ScTiNiSi2 in #12 | r²SCAN | reflectance at 450 nm 45 % | reflectance at 550 nm 51 % | reflectance at 633 nm 51 % | reflectance at 650 nm 51 %
CsPb2MnBr8 in P-1 | r²SCAN+U+rVV10 | E_form -1.2 eV per atom
CuGaAl4Se8 in #111 | r²SCAN | 3d-projected electron count per Cu site in the occupied bands 9.8 | barycentre of the filled part of the Cu 3d band referenced to the valence band edge E_v -1.25 eV | 4s-projected electron count per Ga site in the occupied bands 1.0 | barycentre of the filled part of the Ga 4s band referenced to the valence band edge E_v -8.29 eV | 4p-projected electron count per Ga site in the occupied bands 1.7 | 3p-projected electron count per Al site in the occupied bands 1.6
CuGeF5 in Immm | r²SCAN shifted to the HSE06 gap | calculated absorption onset energy minus bandgap 0.01 eV | direct absorption onset at α = 10 μm⁻¹ 1.56 eV | α at 589 nm (direct transitions only) 9.6 per μm | ideal solar cell efficiency for a 0.5 μm thick absorber with direct absorption only 30.9 %
MnSc2ZrS6 in #146 | r²SCAN | magnitude of the Zr quadrupole coupling constant 1.77 MHz | maximum zirconium nuclear quadrupole resonance (NQR) frequency 0.532 MHz
Sr2PdSn2 in #12 | r²SCAN | volume per atom 29 Å3/atom
Ca4Mg3 in #191 | r²SCAN | volume per atom 34 Å3/atom
hexagonal MnScO3 | r²SCAN+U | K/G 2.40 | longitudinal speed of sound 8.10 km s⁻¹ | shear wave velocity 4.19 km s⁻¹ | average elastic wave velocity v_m 4.69 km s⁻¹ | Debye temp. 628 K | κ_L,min 1.9 W m-1 K-1
Nb3WMo in C2/m | r²SCAN | worst-axis ρ_0λ 8.62 ×10⁻¹⁶ Ω m²
Ti6FePd in #12 | r²SCAN | imaginary part of the dielectric constant due to interband transitions at 0.5 eV 63 | imaginary part of the dielectric constant due to interband transitions at 0.75 eV 49 | imaginary part of the dielectric constant due to interband transitions at 1 eV 45 | imaginary part of the dielectric constant due to interband transitions at 1.25 eV 39 | imaginary part of the dielectric constant due to interband transitions at 1.5 eV 37 | imaginary part of the dielectric constant due to interband transitions at 2 eV 27
LaYSi in #139 | r²SCAN | perceptual lightness L* 75 | CIE a* 2 | color parameter b* 6 | CIELAB chroma C* 6
HgCo(CO3)2 in #148 | r²SCAN+U | 5d-projected electron count per Hg site in the occupied bands 9.9 | barycentre of the filled part of the Hg 5d band referenced to the valence band edge E_v -5.17 eV | 3d-projected electron count per Co site in the occupied bands 7.2 | barycentre of the filled part of the Co 3d band referenced to the valence band edge E_v -2.55 eV | 2p-projected electron count per C site in the occupied bands 1.4 | barycentre of the filled part of the C 2p band referenced to the valence band edge E_v -6.93 eV
Ca2ZnF6 in P21/c | r²SCAN | volume per atom 14 Å3/atom
MnAsSe in #31 | r²SCAN | worst-axis ρ_0λ 40.8 ×10⁻¹⁶ Ω m²
PdAu3Ga3 in #12 | r²SCAN | worst-axis ρ_0λ 24.6 ×10⁻¹⁶ Ω m²
C12H24N2O2 in #14 | r²SCAN+rVV10 | dE_g/dP 255 meV/GPa | calculated slope of E_g versus the natural logarithm of volume -3.43 eV | calculated derivative of the smallest direct gap with respect to ln V -3.42 eV | bulk modulus B 13.4 GPa